Simulation summary

The initial uptake of HfCl4 after the inhibitor acetic acid (100 Pa; a full layer wherever it stays) on bare W(110) vs. amorphous Si3N4, NH2 and NH densities 4.3 and 4.3 nm⁻² (under 10 Pa of precursor) was studied in transition-state theory on optB88-vdW//r²SCAN+rVV10 (no better than guessing on published processes) (remark: r2SCAN+rVV10 missed its lab check on sticking probabilities; first steps on ideal surfaces, not a film's selectivity; one patch of a glass that a learned potential made; the limits are for a further step that takes 1 s or no time; the slab has a lower form; this approach missed its lab check on selectivity; uptake on Si3N4 may be too high; uptake on W(110) is rough), where its lower estimate of log10 of the relative uptake rate, W(110) vs. Si3N4, at T = 150 °C equals -23.3, its lower estimate of log10 of the relative uptake rate, W(110) vs. Si3N4, at T = 250 °C equals -22.2, its lower estimate of log10 of the relative uptake rate, W(110) vs. Si3N4, at T = 350 °C equals -21.5, its upper limit of log10(R_W(110)/R_Si3N4) for uptake at 150 °C equals -16.0, its upper limit of log10(R_W(110)/R_Si3N4) for uptake at 250 °C equals -6.1 and its upper limit of log10(R_W(110)/R_Si3N4) for uptake at 350 °C equals -5.2.